Relaxed structures from a DFT study of an O vacancy near the interface of amorphous La2O3 on amorphous HfO2

They can include metastable forms and reference structures, such as a clean host or a free molecule. Learned potentials proposed many of the starting structures, and made any amorphous part.

A periodic cell (Hf40La36O133), relaxed in r2SCAN:
209
Lattice="11 0 0 0 11 0 0 0 24.8596" pbc="T T T"
La 1.999 9.206 0.11
O 8.293 2.192 0.328
La 1.249 4.748 0.256
O 4.462 6.185 0.297
Hf 9.74 7.164 0.329
O 0.642 7.38 0.887
La 7.632 10.634 0.892
O 0.772 10.9 0.876
La 4.398 1.978 1.115
La 7.624 4.399 1.357
O 8.9 8.597 1.372
O 0.327 3.088 1.48
O 5.929 8.618 1.575
O 9.506 5.697 1.706
O 2.935 8.601 2.076
O 6.058 0.64 2.324
O 3.827 3.822 2.397
La 4.092 6.045 2.844
La 0.774 0.839 2.976
O 6.48 5.793 3.055
O 3.287 0.893 3.183
La 4.598 9.822 3.247
O 9.461 0.137 3.331
La 7.805 7.805 3.309
O 8.173 3.437 3.388
La 0.924 7.964 3.448
La 10.607 4.325 3.612
O 1.654 5.841 3.809
La 7.642 1.249 4.051
O 0.985 2.65 4.517
O 9.768 7.712 4.455
O 1.124 10.089 4.471
La 3.488 2.835 4.573
O 6.633 9.361 4.582
O 4.382 5.04 4.997
O 3.819 8.252 4.975
La 6.723 4.53 5.061
O 5.874 2.39 5.473
O 9.753 4.287 5.726
La 9.934 9.985 5.708
O 8.667 0.923 6.22
O 0.812 7.795 6.343
La 2.653 10.414 6.262
La 2.627 6.331 6.357
La 5.598 8.219 6.561
O 2.78 2.005 6.738
La 9.859 6.402 6.688
La 0.37 2.61 6.864
O 5.066 10.41 7.126
O 0.614 10.799 7.203
La 6.707 1.051 7.451
O 1.104 4.806 7.519
O 9.237 8.758 7.596
O 3.175 8.513 7.856
O 4.223 5.553 7.971
La 4.023 3.274 8.35
La 0.713 8.761 8.543
O 6.463 2.975 8.729
O 9.576 6.178 9.011
O 5.923 8.012 9.071
O 0.449 2.303 9.239
O 7.463 0.008 9.471
La 4.408 9.851 9.465
O 4.35 1.209 9.621
La 7.661 4.843 9.584
La 8.16 8.664 9.597
La 0.468 4.888 9.92
La 3.936 6.513 9.999
O 1.685 7.042 10.047
O 2.106 10.224 9.973
La 9.648 0.911 10.158
O 2.827 3.943 10.323
O 10.257 9.595 10.358
O 9.24 3.505 10.541
La 2.077 1.369 10.674
La 6.093 1.858 11.171
O 5.776 4.17 11.177
O 3.897 8.556 11.575
O 7.766 6.008 11.711
La 1.286 8.83 11.777
O 8.3 1.231 12.067
O 0.049 1.301 12.186
O 3.822 1.649 12.342
O 7.635 9.564 12.331
O 0.913 4.647 12.429
O 4.34 5.899 12.399
O 10.756 7.09 12.362
La 9.61 3.259 12.848
La 3.112 3.889 12.772
Hf 6.323 5.186 12.847
La 8.638 7.701 13.1
O 2.026 10.722 13.206
O 7.188 3.352 13.335
Hf 4.192 7.709 13.351
Hf 8.004 0.023 13.58
O 6.01 0.801 13.581
O 2.184 7.515 13.617
O 6.196 7.217 13.689
Hf 0.712 6.169 13.822
Hf 3.865 0.389 13.974
Hf 0.39 0.571 14.103
O 9.855 9.893 14.111
O 4.407 9.458 14.422
O 9.556 1.521 14.513
O 5.208 4.391 14.499
O 1.31 2.285 14.592
O 10.568 4.566 14.724
O 7.877 5.853 14.827
Hf 6.269 2.484 14.93
O 2.369 5.033 14.883
O 10.291 7.249 15.029
O 4.168 2.011 15.052
O 7.635 8.968 15.448
O 4.431 7.074 15.499
O 7.471 0.79 15.656
Hf 6.539 7.132 15.756
O 2.708 10.885 15.9
O 8.055 3.344 16.048
Hf 1.106 3.704 15.951
Hf 9.704 8.944 16.047
Hf 4.097 4.901 16.124
Hf 9.365 5.443 16.144
O 10.972 0.038 16.179
Hf 3.945 9.111 16.41
O 5.114 0.033 16.484
Hf 9.269 1.453 16.631
O 5.438 3.024 16.865
O 2.886 3.433 16.868
O 0.381 5.673 16.89
Hf 6.827 10.271 17.029
O 8.673 7.197 17.053
Hf 3.76 1.535 17.157
O 10.673 2.903 17.156
O 5.923 5.583 17.203
O 2.22 8.381 17.177
O 5.747 8.459 17.234
O 8.825 10.462 17.423
Hf 1.439 10.353 17.535
O 3.33 6.047 17.645
O 10.838 8.943 17.721
Hf 7.098 3.666 17.853
O 1.844 1.378 18.04
O 8.745 4.887 18.047
O 7.911 1.83 18.192
Hf 1.415 6.619 18.286
O 3.483 10.315 18.264
O 1.422 4.526 19.003
Hf 4.837 6.274 18.959
O 6.25 10.338 18.982
O 4.61 1.702 19.132
O 10.126 1.054 19.154
Hf 0.579 2.642 19.156
Hf 8.878 6.533 19.174
O 8.471 8.52 19.217
Hf 9.856 10.017 19.319
O 6.848 6.526 19.641
O 10.849 6.971 19.645
O 0.94 10.291 19.555
O 4.457 4.576 19.827
O 7.033 3.43 19.858
Hf 4.47 10.801 19.933
O 2.711 6.662 20.097
O 4.782 7.964 20.078
Hf 6.686 8.646 20.149
Hf 8.448 1.866 20.331
O 9.944 3.322 20.295
O 1.734 2.622 20.827
Hf 5.26 2.853 20.772
Hf 2.433 4.693 20.815
O 8.473 10.757 20.779
O 10.345 9.13 21.235
O 3.162 9.667 21.166
O 9.069 5.87 21.285
O 5.742 9.971 21.404
O 0.649 5.228 21.496
Hf 1.231 9.961 21.471
O 6.706 1.683 21.627
O 4.127 1.076 21.651
Hf 3.611 7.66 21.841
O 7.574 7.962 21.801
Hf 10.825 7.046 21.912
O 3.741 3.527 22.018
Hf 10.11 4.059 22.251
O 6.135 4.255 22.289
O 9.095 2.213 22.389
O 1.542 8.139 22.43
Hf 7.364 5.966 22.49
Hf 8.579 9.588 22.53
O 2.982 5.859 22.61
O 1.099 0.465 22.678
O 5.383 6.702 22.676
Hf 2.502 2.029 22.807
Hf 5.009 10.73 23.12
O 0.665 3.159 23.336
O 8.405 4.408 23.427
O 9.729 8.109 23.358
Hf 7.263 2.578 23.455
Hf 4.529 4.795 23.6
O 10.621 5.773 23.656
O 4.128 8.841 23.652
O 6.72 9.467 23.826
O 9.113 10.768 23.947
O 3.38 0.597 24.125
O 6.07 1.006 24.206
O 3.097 3.406 24.373
O 7.433 6.647 24.437
La 10.506 1.473 24.557
Hf 5.713 7.782 24.646
O 5.863 3.642 24.745

A periodic cell (Hf40La36O133), relaxed in r2SCAN:
209
Lattice="11 0 0 0 11 0 0 0 24.8596" pbc="T T T"
La 2.002 9.189 0.096
O 8.289 2.202 0.344
La 1.238 4.731 0.283
O 4.442 6.196 0.283
Hf 9.719 7.151 0.317
O 0.625 7.381 0.861
La 7.632 10.636 0.908
O 0.754 10.864 0.86
La 4.388 1.969 1.104
La 7.62 4.392 1.388
O 8.903 8.586 1.379
O 0.316 3.06 1.478
O 5.922 8.629 1.563
O 9.502 5.694 1.714
O 2.915 8.568 2.078
O 6.045 0.643 2.328
O 3.773 3.803 2.373
La 4.009 6.04 2.8
La 0.75 0.786 2.965
O 6.405 5.791 3.03
O 3.265 0.85 3.149
La 4.583 9.8 3.245
O 9.421 0.161 3.302
La 7.762 7.796 3.29
La 0.836 7.947 3.376
O 8.15 3.49 3.477
La 10.632 4.283 3.636
O 1.592 5.826 3.667
La 7.609 1.269 4.061
O 1.001 2.583 4.494
La 3.451 2.78 4.545
O 9.722 7.778 4.462
O 1.069 10.031 4.469
O 6.625 9.349 4.568
La 6.567 4.553 5.038
O 4.275 5.024 4.972
O 3.835 8.235 4.99
O 5.828 2.389 5.472
La 9.876 9.996 5.717
O 10.06 4.303 5.838
O 8.594 0.914 6.215
La 2.634 10.359 6.255
La 2.658 6.319 6.393
O 0.761 7.668 6.417
La 9.727 6.448 6.646
La 5.612 8.216 6.576
O 2.806 1.821 6.679
La 0.46 2.536 6.876
O 5.062 10.381 7.13
O 0.573 10.755 7.201
La 6.635 1.091 7.462
O 1.653 4.47 7.607
O 9.162 8.751 7.616
O 4.367 5.595 7.948
O 3.155 8.49 7.853
La 3.861 3.324 8.306
La 0.663 8.728 8.557
O 6.489 2.976 8.774
O 9.676 6.053 8.934
O 5.911 8.031 9.093
O 0.487 2.264 9.275
La 4.371 9.864 9.446
O 7.419 0.035 9.494
O 4.32 1.221 9.589
La 7.692 4.825 9.592
La 8.093 8.768 9.66
La 0.531 4.835 9.931
La 3.982 6.519 9.992
O 1.705 7.006 10.03
O 2.085 10.205 9.976
La 9.66 0.942 10.166
O 2.856 3.936 10.371
O 10.24 9.596 10.37
O 9.276 3.491 10.555
La 2.093 1.337 10.729
La 6.081 1.874 11.127
O 5.81 4.186 11.193
O 3.901 8.555 11.572
O 7.798 6.011 11.713
La 1.302 8.813 11.774
O 8.297 1.242 12.065
O 0.042 1.295 12.198
O 3.85 1.65 12.346
O 7.646 9.567 12.319
O 0.927 4.647 12.431
O 4.363 5.905 12.4
O 10.773 7.088 12.368
La 3.14 3.894 12.785
La 9.618 3.26 12.863
Hf 6.351 5.194 12.857
La 8.659 7.705 13.104
O 2.039 10.736 13.186
Hf 4.206 7.71 13.348
O 7.208 3.36 13.353
Hf 8.006 0.032 13.572
O 6.019 0.799 13.591
O 2.198 7.513 13.621
O 6.213 7.228 13.689
Hf 0.726 6.166 13.829
Hf 3.882 0.39 13.978
Hf 0.397 0.564 14.107
O 9.863 9.892 14.111
O 4.414 9.458 14.421
O 9.561 1.515 14.517
O 5.217 4.396 14.5
O 1.31 2.284 14.599
O 10.578 4.568 14.729
O 7.887 5.854 14.825
Hf 6.278 2.486 14.931
O 2.376 5.033 14.889
O 10.301 7.251 15.032
O 4.172 2.018 15.051
O 7.642 8.973 15.45
O 4.442 7.074 15.497
O 7.478 0.796 15.66
Hf 6.551 7.136 15.757
O 2.708 10.882 15.892
Hf 1.114 3.703 15.957
Hf 9.709 8.947 16.048
O 8.066 3.348 16.056
Hf 4.108 4.9 16.127
Hf 9.371 5.442 16.148
O 10.974 0.033 16.182
Hf 3.95 9.11 16.407
O 5.116 0.035 16.475
Hf 9.274 1.454 16.635
O 5.446 3.025 16.866
O 2.895 3.434 16.873
O 0.385 5.674 16.892
Hf 6.831 10.276 17.027
O 8.673 7.196 17.051
Hf 3.765 1.536 17.157
O 10.677 2.904 17.16
O 5.93 5.585 17.204
O 2.225 8.381 17.176
O 5.752 8.462 17.233
O 8.828 10.462 17.426
Hf 1.444 10.352 17.534
O 3.335 6.049 17.643
O 10.843 8.941 17.724
Hf 7.104 3.667 17.857
O 1.846 1.379 18.037
O 8.752 4.888 18.052
O 7.914 1.831 18.196
Hf 1.42 6.623 18.285
O 3.488 10.319 18.258
O 1.424 4.525 19.001
Hf 4.841 6.275 18.957
O 6.253 10.342 18.979
O 4.614 1.703 19.131
O 10.128 1.055 19.155
Hf 0.58 2.642 19.157
Hf 8.882 6.534 19.177
O 8.474 8.521 19.216
Hf 9.859 10.018 19.319
O 6.851 6.527 19.643
O 10.853 6.971 19.647
O 0.943 10.295 19.553
O 4.462 4.577 19.826
O 7.038 3.43 19.863
Hf 4.472 10.802 19.931
O 2.714 6.664 20.091
O 4.785 7.966 20.073
Hf 6.69 8.648 20.146
Hf 8.45 1.866 20.336
O 9.947 3.32 20.3
O 1.735 2.622 20.827
Hf 5.262 2.853 20.774
Hf 2.437 4.695 20.812
O 8.473 10.757 20.779
O 10.347 9.132 21.234
O 3.163 9.667 21.157
O 9.071 5.871 21.284
O 5.743 9.973 21.401
O 0.652 5.227 21.496
Hf 1.232 9.961 21.468
O 4.129 1.077 21.647
O 6.707 1.685 21.634
Hf 3.615 7.662 21.834
O 7.573 7.963 21.8
Hf 10.828 7.045 21.913
O 3.742 3.526 22.015
Hf 10.113 4.06 22.256
O 6.134 4.255 22.292
O 9.095 2.214 22.397
O 1.545 8.139 22.428
Hf 7.364 5.965 22.488
Hf 8.576 9.589 22.531
O 2.99 5.862 22.595
O 1.097 0.466 22.673
O 5.387 6.705 22.674
Hf 2.498 2.031 22.803
Hf 5.014 10.736 23.117
O 0.663 3.155 23.341
O 8.404 4.412 23.428
O 9.725 8.107 23.354
Hf 7.263 2.585 23.464
Hf 4.524 4.795 23.599
O 4.13 8.845 23.643
O 10.621 5.768 23.654
O 6.719 9.47 23.825
O 9.099 10.771 23.952
O 3.378 0.597 24.119
O 6.069 1.01 24.21
O 3.092 3.407 24.366
O 7.433 6.648 24.439
La 10.503 1.464 24.554
Hf 5.712 7.785 24.636
O 5.864 3.653 24.754

A periodic cell (Hf40La36O133, charge +1, net moment 1 μB), relaxed in r2SCAN:
209
Lattice="11 0 0 0 11 0 0 0 24.8596" pbc="T T T"
La 1.985 9.215 0.096
O 8.282 2.163 0.328
La 1.262 4.74 0.254
O 4.475 6.153 0.309
Hf 9.729 7.147 0.319
O 0.631 7.366 0.88
La 7.621 10.613 0.855
O 0.769 10.909 0.896
La 4.388 1.958 1.107
La 7.615 4.372 1.354
O 8.912 8.598 1.363
O 0.291 3.127 1.504
O 5.937 8.563 1.582
O 9.454 5.744 1.771
O 2.926 8.589 2.064
O 6.02 0.577 2.282
O 3.825 3.817 2.409
La 4.137 6.015 2.87
La 0.768 0.869 2.987
O 6.513 5.752 3.113
O 3.273 0.887 3.201
La 4.587 9.798 3.216
O 8.142 3.351 3.35
La 7.826 7.758 3.259
O 9.492 0.102 3.37
La 0.89 7.977 3.39
La 10.54 4.347 3.639
O 1.593 5.867 3.868
La 7.609 1.181 4.001
O 1.123 10.083 4.447
O 9.749 7.774 4.494
O 0.901 2.681 4.577
La 3.512 2.839 4.581
O 6.615 9.282 4.561
O 4.368 5.035 5.02
O 3.784 8.288 5.015
La 6.851 4.454 5.144
O 5.872 2.342 5.324
O 9.268 4.611 5.58
La 9.935 10.015 5.679
O 8.634 0.945 6.196
La 2.664 10.348 6.211
La 2.589 6.331 6.311
O 0.837 7.889 6.375
La 5.595 8.253 6.554
La 9.905 6.495 6.721
O 2.786 2.091 6.78
La 0.471 2.497 6.939
O 5.087 10.431 7.095
O 0.631 10.897 7.183
La 6.711 1.108 7.436
O 0.887 4.89 7.44
O 9.192 8.785 7.586
O 4.162 5.638 7.944
O 3.189 8.597 7.884
O 6.488 3.264 8.286
La 4.09 3.347 8.374
La 0.74 8.851 8.558
O 9.499 6.24 9.047
O 5.964 8.052 9.034
O 0.5 2.358 9.283
O 7.473 0.122 9.494
La 4.437 9.899 9.456
O 4.459 1.28 9.615
La 7.677 4.848 9.6
La 8.176 8.715 9.618
La 0.452 4.934 9.928
La 3.899 6.554 9.991
O 1.652 7.083 10.018
O 2.137 10.28 9.995
La 9.668 0.949 10.197
O 2.834 4.049 10.315
O 10.279 9.629 10.352
O 9.214 3.469 10.535
La 2.11 1.404 10.707
O 5.825 4.112 11.133
La 6.122 1.796 11.298
O 3.912 8.561 11.563
O 7.8 5.958 11.746
La 1.293 8.851 11.797
O 8.339 1.208 12.121
O 0.079 1.324 12.203
O 7.656 9.555 12.33
O 3.845 1.655 12.362
O 0.902 4.649 12.421
O 4.369 5.888 12.365
O 10.771 7.102 12.359
La 3.107 3.909 12.775
Hf 6.327 5.158 12.838
La 9.613 3.254 12.88
La 8.645 7.679 13.107
O 2.038 10.729 13.208
O 7.177 3.32 13.336
Hf 4.215 7.701 13.339
O 6.022 0.774 13.596
O 2.205 7.497 13.594
Hf 8.039 10.986 13.624
O 6.208 7.194 13.68
Hf 0.717 6.17 13.824
Hf 3.869 0.376 13.997
Hf 0.411 0.579 14.133
O 9.875 9.882 14.119
O 4.409 9.443 14.418
O 9.577 1.514 14.539
O 5.207 4.381 14.491
O 1.33 2.29 14.604
O 10.577 4.563 14.726
O 7.884 5.834 14.831
O 2.373 5.033 14.877
Hf 6.277 2.467 14.953
O 10.298 7.239 15.027
O 4.181 2.002 15.065
O 7.643 8.965 15.433
O 4.44 7.063 15.489
O 7.484 0.78 15.665
Hf 6.549 7.12 15.754
O 2.709 10.874 15.894
Hf 1.116 3.709 15.966
O 8.058 3.335 16.057
Hf 4.107 4.897 16.123
Hf 9.713 8.928 16.057
O 10.981 0.025 16.192
Hf 9.37 5.43 16.15
Hf 3.949 9.095 16.409
O 5.115 0.022 16.476
Hf 9.279 1.443 16.667
O 5.442 3.022 16.871
O 2.897 3.433 16.871
O 0.388 5.668 16.891
O 8.674 7.189 17.049
Hf 6.827 10.26 17.032
Hf 3.765 1.53 17.163
O 10.677 2.908 17.157
O 5.927 5.577 17.201
O 2.225 8.371 17.176
O 5.754 8.448 17.227
O 8.826 10.437 17.423
Hf 1.446 10.342 17.543
O 3.334 6.042 17.644
O 10.848 8.924 17.731
Hf 7.099 3.666 17.862
O 1.851 1.373 18.035
O 8.753 4.878 18.053
O 7.889 1.817 18.196
Hf 1.419 6.612 18.291
O 3.488 10.305 18.261
O 1.423 4.512 19.005
Hf 4.836 6.259 18.963
O 6.251 10.322 18.982
O 10.115 1.05 19.095
O 4.614 1.688 19.134
Hf 0.583 2.63 19.155
Hf 8.881 6.522 19.182
O 8.473 8.507 19.222
Hf 9.855 10.009 19.313
O 6.848 6.51 19.64
O 0.936 10.305 19.56
O 10.852 6.953 19.653
O 4.455 4.561 19.83
O 7.035 3.428 19.865
Hf 4.471 10.787 19.935
O 2.708 6.645 20.103
O 4.778 7.947 20.08
Hf 6.683 8.626 20.147
Hf 8.444 1.857 20.325
O 9.949 3.297 20.3
O 1.732 2.603 20.831
Hf 5.258 2.839 20.772
Hf 2.432 4.676 20.819
O 8.489 10.758 20.773
O 10.347 9.113 21.229
O 3.163 9.651 21.169
O 9.069 5.851 21.288
O 5.747 9.957 21.403
O 0.648 5.21 21.506
Hf 1.23 9.948 21.471
O 6.707 1.668 21.617
O 4.125 1.059 21.653
Hf 3.606 7.641 21.845
O 7.573 7.946 21.801
Hf 10.827 7.03 21.912
O 3.739 3.509 22.021
Hf 10.108 4.042 22.257
O 6.136 4.233 22.297
O 9.091 2.2 22.393
O 1.54 8.124 22.432
Hf 7.364 5.948 22.492
Hf 8.585 9.573 22.515
O 2.98 5.841 22.62
O 1.097 0.441 22.69
O 5.382 6.679 22.68
Hf 2.497 2.01 22.808
Hf 5.001 10.707 23.117
O 0.663 3.14 23.343
Hf 7.259 2.56 23.447
O 8.402 4.391 23.437
O 9.73 8.096 23.355
Hf 4.529 4.774 23.602
O 10.614 5.754 23.668
O 4.12 8.819 23.657
O 6.712 9.448 23.825
O 9.118 10.753 23.932
O 3.373 0.573 24.131
O 6.061 0.99 24.191
O 3.094 3.382 24.377
O 7.438 6.634 24.438
La 10.496 1.466 24.563
Hf 5.705 7.755 24.641
O 5.858 3.619 24.754

A periodic cell (Hf40La36O133, charge +1, net moment 1 μB), relaxed in r2SCAN:
209
Lattice="11 0 0 0 11 0 0 0 24.8596" pbc="T T T"
La 1.973 9.169 0.095
La 1.249 4.718 0.272
O 4.45 6.157 0.308
Hf 9.682 7.108 0.303
O 8.273 2.167 0.365
O 0.597 7.327 0.861
La 7.592 10.601 0.859
O 0.724 10.84 0.888
La 4.369 1.941 1.098
O 8.909 8.576 1.366
O 0.293 3.084 1.5
La 7.566 4.335 1.475
O 5.914 8.558 1.575
O 9.401 5.718 1.771
O 2.893 8.543 2.079
O 5.994 0.584 2.267
O 3.798 3.805 2.39
La 4.076 6.015 2.865
La 0.74 0.766 2.997
O 3.233 0.825 3.18
O 6.428 5.743 3.162
La 7.765 7.732 3.225
La 4.563 9.773 3.232
La 0.786 7.933 3.32
O 9.488 0.075 3.459
O 8.126 3.416 3.533
La 10.578 4.291 3.667
O 1.614 5.868 3.785
La 7.563 1.168 4.022
O 0.936 2.598 4.527
La 3.418 2.795 4.536
O 9.693 7.691 4.468
O 6.703 9.393 4.5
O 1.093 9.973 4.475
O 3.965 8.227 5.032
O 4.317 4.94 5.072
O 5.779 2.28 5.271
La 6.609 4.41 5.292
La 9.812 10 5.701
O 9.899 4.341 5.859
O 8.495 0.899 6.211
La 2.628 10.464 6.223
La 2.69 6.44 6.348
O 0.669 7.695 6.526
La 5.84 8.394 6.553
O 2.783 1.905 6.725
La 9.704 6.508 6.654
La 0.441 2.608 6.904
O 5.084 10.471 7.107
O 0.521 10.813 7.187
O 8.56 8.693 7.39
La 6.601 1.235 7.464
O 1.599 4.576 7.606
O 6.484 3.541 7.911
O 4.3 5.788 7.931
O 3.064 8.715 7.856
La 3.874 3.482 8.261
La 0.751 8.814 8.583
O 9.618 6.158 8.966
O 5.875 8.147 9.104
O 0.476 2.377 9.305
La 4.366 9.99 9.417
O 7.422 0.218 9.524
O 4.497 1.391 9.527
La 7.697 4.843 9.545
La 8.049 8.84 9.644
La 0.573 4.947 9.923
La 4.01 6.619 10.006
O 1.731 7.084 10.035
O 2.097 10.326 10.026
La 9.682 0.969 10.178
O 10.209 9.615 10.271
O 2.858 4.025 10.36
O 9.103 3.399 10.519
La 2.108 1.465 10.707
O 5.876 4.135 11.097
La 6.134 1.81 11.302
O 3.915 8.601 11.581
O 7.794 6.015 11.689
La 1.326 8.865 11.808
O 8.356 1.2 12.135
O 0.091 1.33 12.199
O 3.86 1.649 12.35
O 10.799 7.116 12.349
O 7.649 9.562 12.323
O 0.92 4.652 12.41
O 4.402 5.903 12.36
La 3.137 3.917 12.794
Hf 6.358 5.178 12.813
La 9.619 3.244 12.865
La 8.667 7.691 13.083
O 2.045 10.73 13.226
O 7.19 3.335 13.325
Hf 4.233 7.715 13.345
O 6.032 0.787 13.598
O 2.222 7.5 13.592
Hf 8.043 10.986 13.629
O 6.228 7.212 13.674
Hf 0.73 6.174 13.817
Hf 3.88 0.383 13.997
Hf 0.42 0.589 14.137
O 9.884 9.889 14.111
O 4.424 9.453 14.425
O 9.589 1.528 14.543
O 5.221 4.397 14.476
O 1.343 2.3 14.601
O 10.586 4.566 14.714
O 7.899 5.841 14.802
Hf 6.289 2.483 14.947
O 2.383 5.042 14.875
O 10.31 7.245 15.015
O 4.19 2.018 15.055
O 7.653 8.982 15.423
O 4.457 7.07 15.485
O 7.493 0.795 15.666
Hf 6.57 7.132 15.745
O 2.72 10.886 15.899
Hf 1.125 3.719 15.965
Hf 9.718 8.928 16.05
O 8.065 3.353 16.054
Hf 4.125 4.904 16.119
Hf 9.372 5.426 16.137
O 10.99 0.031 16.19
Hf 3.959 9.104 16.413
O 5.123 0.036 16.477
Hf 9.288 1.448 16.669
O 5.451 3.035 16.864
O 2.908 3.441 16.866
O 0.389 5.672 16.883
O 8.667 7.189 17.029
Hf 6.834 10.273 17.032
Hf 3.771 1.54 17.161
O 10.684 2.914 17.154
O 5.938 5.585 17.196
O 2.231 8.376 17.169
O 5.768 8.459 17.22
O 8.834 10.442 17.419
Hf 1.452 10.346 17.542
O 3.341 6.047 17.637
O 10.851 8.925 17.724
Hf 7.106 3.672 17.865
O 1.857 1.378 18.036
O 8.761 4.883 18.049
O 7.894 1.824 18.195
Hf 1.423 6.614 18.285
O 3.494 10.304 18.262
O 1.425 4.514 18.998
Hf 4.841 6.261 18.96
O 6.256 10.329 18.981
O 10.118 1.052 19.09
O 4.62 1.694 19.131
Hf 0.583 2.632 19.153
Hf 8.885 6.523 19.18
O 8.475 8.508 19.213
Hf 9.858 10.011 19.31
O 6.851 6.512 19.637
O 10.855 6.955 19.647
O 0.937 10.302 19.557
O 4.46 4.564 19.829
O 7.039 3.433 19.868
Hf 4.475 10.793 19.934
O 2.71 6.648 20.094
O 4.782 7.95 20.076
Hf 6.686 8.631 20.143
Hf 8.444 1.859 20.335
O 9.948 3.295 20.303
O 1.73 2.607 20.828
Hf 5.262 2.843 20.779
Hf 2.433 4.679 20.815
O 8.491 10.758 20.771
O 10.345 9.113 21.229
O 3.165 9.655 21.168
O 9.067 5.858 21.28
O 5.749 9.962 21.401
O 0.648 5.209 21.5
Hf 1.23 9.946 21.469
O 4.127 1.063 21.649
O 6.714 1.68 21.629
Hf 3.606 7.641 21.838
O 7.568 7.95 21.799
Hf 10.825 7.026 21.911
O 3.736 3.51 22.018
Hf 10.11 4.038 22.261
O 6.127 4.234 22.305
O 9.095 2.197 22.407
O 1.539 8.121 22.428
Hf 7.36 5.945 22.487
Hf 8.584 9.572 22.515
O 2.983 5.842 22.609
O 1.086 0.444 22.68
O 5.379 6.681 22.68
Hf 2.49 2.011 22.8
Hf 4.993 10.707 23.114
O 0.659 3.134 23.348
O 8.399 4.395 23.423
O 9.725 8.093 23.355
Hf 7.262 2.571 23.472
Hf 4.521 4.77 23.609
O 10.608 5.744 23.659
O 4.11 8.816 23.651
O 6.696 9.445 23.827
O 9.087 10.758 23.938
O 3.359 0.569 24.121
O 6.051 0.992 24.191
O 3.09 3.38 24.37
O 7.432 6.637 24.434
La 10.493 1.45 24.566
Hf 5.692 7.748 24.632
O 5.859 3.626 24.771
